We ran B3LYP-D4/C-PCM on the Si-Si bond of SiH(OH)-Si on an edge of an H-terminated ten-atom silicon cluster (a (100) surface model), oxidized by H2O2 in the presence of HF in water (+3 explicit H2O, [preassociated etchant] = 1 M, stepwise oxidation) (remark: this method missed its lab check) and found that its Gibbs energy rise at 25 °C (between the two points that set ωB97M-V's barrier) is 71.1 kJ/mol.

When the aqueous cleavage of the Ge-Si bond of GeH(SiH3)2-SiH3 (a cluster model of SiGe) by HF with H3O⁺ (3 further explicit waters, etchant at 1 mol/L, its parts already together, dissociative path) is calculated with B3LYP-D4/C-PCM (remark: this method missed its lab check; ωB97M-V's barriers for Ge and SiGe are far above those from measured etch rates), the Gibbs energy rise at 25 °C (between the two points that set ωB97M-V's barrier) is 188.1 kJ/mol.

We ran B3LYP-D4/C-PCM on the aqueous oxidation of the Si-Si bond of SiH2-Si on an edge of a ten-atom cage cut from silicon and capped with H, as on a (100) face (a cluster model of silicon) by H2SO5 (3 further explicit waters, etchant at 1 mol/L, its parts already together, one-step oxidation) (remark: this method missed its lab check) and found that its Gibbs energy rise at 25 °C (between the two points that set ωB97M-V's barrier) is 133.0 kJ/mol.

When cleavage of SiF3-SiH2PH2 at its Si-Si bond by HF2⁻ in water, as a cluster model for phosphorus-doped silicon (explicit solvation by 3 further H2O, 1 mol dm⁻³ etchant, by an associative mechanism) is calculated with B3LYP-D4/C-PCM (remark: this method missed its lab check), the Gibbs energy rise at 25 °C (between the two points that set ωB97M-V's barrier) is 73.1 kJ/mol.

When hydrolysis of the Sn–O bond in the SnO cluster model Sn(OH)-OSnOH by H2O in aqueous solution (3 extra explicit H2O, pure water, hydrolysis reaction) is calculated with B3LYP-D4/C-PCM (remark: this method missed its lab check; rough, as its top isn't a saddle; the metal has fewer neighbors than in many solids, so may react far more easily than its film; the metal may hold too few waters; ωB97M-V's barriers on metals are below measured ones; forms with a further bridge, which can be much lower, were left out), the Gibbs energy rise at 25 °C (between the two points that set ωB97M-V's barrier) is 25.6 kJ/mol.

When the breaking of the Si–N bond by two molecules of aqueous HF in a Si(NH2)F2-NHSiH3 cluster representing silicon nitride (associative route in 1 M pre-associated etchant with 3 extra explicit solvent waters) is calculated with B3LYP-D4/C-PCM (remark: this method missed its lab check; probably overstates the barrier, as another protonated group would leave first; rough, as its top isn't a saddle; ωB97M-V's Si-N barriers are far below those from measured etch rates), the Gibbs energy rise at 25 °C (between the two points that set ωB97M-V's barrier) is 54.3 kJ/mol.

We ran B3LYP-D4/C-PCM on Ge(OGeH3)2(GeH3)-GeH3 + OH⁻ in water, Ge-Ge bond cleavage (cluster model of native-oxide-capped germanium) (explicit solvation by 3 further H2O, 1 mol dm⁻³ etchant, by an associative mechanism) (remark: this method missed its lab check; ωB97M-V's barriers for Ge and SiGe are far above those from measured etch rates) and found that its Gibbs energy rise at 25 °C (between the two points that set ωB97M-V's barrier) is 79.3 kJ/mol.

When the cleavage of the Si–O bond by H3PO4 in water for the SiF3-OSiH3 cluster model of SiO2 (explicit solvation by 4 further H2O, 1 mol dm⁻³ etchant, by an associative mechanism) is calculated with B3LYP-D4/C-PCM (remark: this method missed its lab check), the Gibbs energy rise at 25 °C (between the two points that set ωB97M-V's barrier) is 40.7 kJ/mol.